Simulation summary

| formula | space group | functional | max. CLTE in any direction (300 K, HSE06) [ppm/K] |
|---|---|---|---|
| Mg2Si2As3P | C2 | first-order quasi-harmonic phonons in HSE06 (with r2SCAN's k-mesh correction) | 9.1 |